Simulation summary

nickel monoaluminide (NiAl) (space group Pm-3m), complex of substitutional Cl_Ni with off-centre O_Ni, CsCl-type structure, 108-site supercell, pair separation 2.65 Å, lattice-site separation 2.86 Å, 2 shared host neighbors, O coordinated by 4 Al and 1 Ni | r2SCAN meta-GGA | d_min(O-Al) 1.97 Å | off-center displacement of O 1.22 Å